1. clean m-HfO2(-111), one impact of a neutral 25 eV Xe atom, incident along the normal, aimed at a point 0.1 Å from the highest Hf atom, on a line that passes 1.69 Å from O at the top and 0.10 Å from Hf 0.9 Å below the top, slab at 0 K, at the moment of the greatest force on the projectile: r2SCAN+rVV10 on r2SCAN geometries (remark: not checked against measurements; one trajectory, not a mean) potential energy relative to the slab at rest and the projectile at infinity 16.03 eV
2. Hf0.5Zr0.5O2 with the monoclinic P21/c structure, C incorporated on 1.56% of anion sites, O-site vacancies (1.56%) providing charge compensation, stress-free, one quasi-random Hf16Zr16CO62 cell: HSE06 hybrid DFT (remark: not checked against measurements) calculated bandgap (counting any defect levels) 3.69 eV
3. tetragonal zirconium(IV) silicate (I41/amd, #141), aluminum–fluorine defect pair (Al_Si–F_O), charge -1, spin 1/2, about Cs symmetry, nucleus: Zr with 7 O at 2.16 to 2.34 Å and 1 F at 2.25 Å, with the most spin: PBEsol on HSE06 geometries (remark: hardly checked against measurements for such a metal; the orbital term is left out, and may be large; the isotropic part lacks core polarization) ⁹¹Zr anisotropic hyperfine coupling constant b (A∥ = a + 2b) 19.8 MHz
4. α-cristobalite SiO2(101) with 4.9 single silanols per nm², band of the umbrella of CH3 bonded to C (one mode per cell) at the reacting site after the step O-MoCl4* + BEt3 → O-MoEtCl3* + BEt2Cl (earlier: MoCl5 binds at O-H and loses Cl as HCl), 1.6 nm² cell: rev-vdW-DF2 (remark: not checked against measurements; the product may have lower forms) out-of-plane IR intensity per cell 8.5 km/mol
5. cubic strontium difluoride (Fm-3m, #225), fluorite-type structure, in tension along [100], other stresses relaxed: r2SCAN meta-GGA (remark: past the first instability in r2SCAN) Cauchy stress at 17.5% tensile strain 17.5 GPa, Cauchy stress at 20% tensile strain 19.9 GPa, Cauchy stress at 22.5% tensile strain 22.2 GPa, Cauchy stress at 25% tensile strain 24.4 GPa, Cauchy stress at 27.5% tensile strain 26.4 GPa, Cauchy stress at 30% tensile strain 28.2 GPa
6. HfSiO4 (I41/amd), Sn on Hf's site, charge -1, spin 1/2, about D2d symmetry, nucleus: Si with 4 O at 1.61 to 1.63 Å, 3.65 Å from the atom with the most spin, mean of 4 alike: HSE06 hybrid DFT (remark: this charge is never the stable one; the isotropic part lacks core polarization) weakest principal silicon-29 hyperfine coupling -14.6 MHz, ²⁹Si principal hyperfine coupling constant (intermediate in magnitude) -14.7 MHz, ²⁹Si principal hyperfine coupling constant of largest magnitude -18.9 MHz
7. (2×2) phase of fcc-site O on Pt(111) at 1/4 ML coverage, C atom (in C9H15Pt; bonded to 3 H and Pt; 4.4 Å above the adsorbate-free surface's top heavy atom; one of 2 alike) of the adsorbed product of the step Pt(MeCp)Me3 → C9H15Pt* + H* (Pt(MeCp)Me3 dissociates at a C-H bond of the ring's methyl), coverage 0.94 per nm²: PBEsol ΔSCF on r2SCAN+rVV10 geometries (remark: its lab check passed, but had no case like this; the program warned about the relaxation's electronic state; the product may have lower forms; a charge-transfer final state, so the main line may lie higher) C 1s BE (vs. EF, one-point calibration to experiment) 283.72 eV
8. diffusion of the Co vacancy along the coincidence interface of B20 CoSi(001) with Ru(0001), matched at 5:15 surface cells, rotated by 11.6°, Ru strained by 2.5% and -1.4%: RPBE (remark: the same calculation in r2SCAN missed its lab check; an idealized interface; not relaxed in its magnetic state; the saddle's electronic state is unsure; the interface was relaxed in a higher electronic state) excess migration barrier over bulk for the easiest direction -0.75 eV, migration barrier in the easiest direction minus the bulk's, plus the segregation energy -1.38 eV
9. aqueous cleavage of the Si-O bond of Si(OH)3-OH by OH⁻ with N(CH3)4⁺, 3 further explicit waters, etchant at 1 mol/L, its parts already together, associative path: ωB97M-V/SMD//B3LYP-D4 (remark: this method missed its lab check; the change with temperature is unreliable) maximum Gibbs energy rise from the reactants or any minimum to a later transition state at 80 °C 50.1 kJ mol⁻¹, base-10 logarithm of the per-bond Eyring rate in s⁻¹ at 80 °C and a pre-associated etchant concentration of 1 mol L⁻¹ 5.5
10. the transition state of the gas-phase oxidative addition Pt(acac)2 + CH3CH2I → Pt(C2H5)(acac)2I, singlet path; acac: acetylacetonate: ωB97X-D3(BJ) imaginary frequency ν‡ (absolute value) 278 cm-1, Hirshfeld charge of the first reactant fragment -0.12 e
11. monoclinic zirconium(IV) oxide (P21/c, #14), beryllium atom occupying a zirconium lattice site, charge -1, spin 1/2, about C1 symmetry, nucleus: Zr with 7 O at 2.04 to 2.27 Å, 2.27 Å from the atom with the most spin: HSE06 hybrid DFT (remark: this charge is never the stable one; the isotropic part lacks core polarization) ⁹¹Zr anisotropic hyperfine coupling constant b (A∥ = a + 2b) 0.52 MHz
12. rupture of the Si–N linkage of Si(NH2)2(OH)–NHSiH3 (a molecular model of silicon nitride) by H3PO4 and H3O⁺ acting together in water, 3 further explicit waters, etchant at 1 mol/L, its parts already together, associative path: r2SCAN-D4/SMD//B3LYP-D4 (remark: this method missed its lab check) Gibbs free energy of the reactant complex relative to the separated reactants at 25 °C -29.7 kJ mol⁻¹, relative Gibbs energy of TS1 (Si-O formation, 25 °C, separated reactants taken as zero) -25.3 kJ mol⁻¹, free-energy difference at 25 °C (first intermediate, an adduct, minus separated reactants) -90.5 kJ mol⁻¹, ΔG of TS2 vs. separated reactants (H transfer, 25 °C) -50.8 kJ mol⁻¹, ΔG(separated reactants → adduct Int2) at 25 °C -63.0 kJ mol⁻¹, ΔG(separated reactants → H-transfer TS3) at 25 °C -55.5 kJ mol⁻¹
13. quartz-type germanium(IV) oxide, aluminum–phosphorus defect pair (Al_Ge–P_Ge), charge +1, spin 1/2, about C1 symmetry, nucleus: Al with 4 O at 1.69 to 1.85 Å, part of the defect, 1.85 Å from the atom with the most spin: DD-PBE0 on HSE06 geometries (remark: HSE06, which gave the structure, may spread the hole too far; the sign means little, as η is near 1) ²⁷Al CQ -13.9 MHz
14. bare Cu(111), band of the skeletal bend at CH bonded to two C and Cu (2 modes per cell) at the reacting site after the step RuCp2 → Ru(C5H5)* + C5H5*, 0.9 nm² cell: r2SCAN+rVV10 (remark: such values missed their lab check in r2SCAN+rVV10; the product may have lower forms) intensity-weighted mean harmonic frequency 593 cm-1
15. wurtzite gallium mononitride, arsenic–fluorine defect pair (As_N–F_N), charge +1, spin 1/2, about C1 symmetry, nucleus: As with 4 Ga at 2.27 to 2.31 Å, part of the defect, 2.28 Å from the atom with the most spin: DD-PBE0 on HSE06 geometries (remark: this charge is never the stable one) arsenic-75 quadrupolar coupling constant CQ 40.5 MHz, local spin population from Voronoi analysis 0.027 electrons
16. cubic cadmium(II) telluride (F-43m, #216), In_Cd at the Te core of the 30° Shockley partial dislocation, Burgers vector 1/6⟨112⟩, line along ⟨110⟩, glide plane (111), lowest core structure found, one defect per 18.5 Å of line: HSE06 on r2SCAN geometries (remark: the same calculation in r2SCAN missed its lab check in Si; includes the potential of a charged line, which depends on the cell) Eb to the dislocation (Eb > 0 attractive), EF − E_VBM = 0.82 eV 0.52 eV, Eb to the dislocation (Eb > 0 attractive), EF − E_VBM = 1.46 eV 0.52 eV